| Compound | Symmetry | Theory | Result |
|---|---|---|---|
| TaNb₂S₆H₃ | Cm | r2SCAN+D3(BJ) | lowest optical-branch frequency at the BZ center (negative for an imaginary mode) 147.0 cm⁻¹ |
| LuRhH₆ | R3̄m | PBEsol+U+SOC | directional harmonic mean hole mass ⟨1/m_h*⟩⁻¹ 0.191 mₑ |